Within rVV10, Rb2Ca2H4ClF (space group I4/mmm) is found to have a calculated smallest valence-to-conduction band gap at the same k-point of 2.907 eV.

Within LDA (VWN), monoclinic RbAlTe2 (space group C2/c, No. 15) is found to have a calculated smallest valence-to-conduction band gap at the same k-point of 2.152 eV.

Within LDA (VWN), rock-salt ZnO (space group Fm-3m) is found to have a calculated smallest valence-to-conduction band gap at the same k-point of 2.323 eV. Experiment gives ZnO (P63mc) a band gap of 3.2 eV (300 K).

orthorhombic CsCdZn3As3 (space group Pmm2, No. 25) was studied in r²SCAN0, where its calculated smallest valence-to-conduction band gap at the same k-point equals 1.687 eV.

Within HISS, rhombohedral InAl3P3Sb (space group R3m, No. 160) is found to have a calculated smallest valence-to-conduction band gap at the same k-point of 1.756 eV and a hole effective mass m_h* harmonically averaged over directions of 0.278 m₀.

Within AM05, rhombohedral GaAlPAs (space group R3m, No. 160) (-3% strain along the [0001] axis, no transverse cell relaxation) is found to have a calculated smallest valence-to-conduction band gap at the same k-point of 1.140 eV.

B1 SrO (+0.8% (001) biaxial strain) was studied in DD-r²SCANH, where its calculated smallest valence-to-conduction band gap at the same k-point equals 6.202 eV. Measurements on unstrained SrO (NaCl structure, Fm-3m) find a smallest direct gap of 5.79 eV (2 K, at X).

orthorhombic Sc3TaO7 (space group C222_1, No. 20) was studied in optB88-vdW, where its calculated smallest valence-to-conduction band gap at the same k-point equals 3.599 eV.